Simulation summary

4H-SiC in P63mc, Ba on C's site, on the 2b site with 4 Si neighbours at a mean 1.88 Å; r2SCAN (remark: the spin is unsure); on-site magnetic moment of Ba in the +5 charge state, integrated over the PAW sphere: 0.01 Bohr magnetons; on-site magnetic moment of Ba in the +3 charge state, integrated over the PAW sphere: 0.01 Bohr magnetons; on-site magnetic moment of Ba in the +2 charge state, integrated over the PAW sphere: 0.02 Bohr magnetons; on-site magnetic moment of Ba in the 0 charge state, integrated over the PAW sphere: 0.03 Bohr magnetons; on-site magnetic moment of Ba in the -1 charge state, integrated over the PAW sphere: 0.01 Bohr magnetons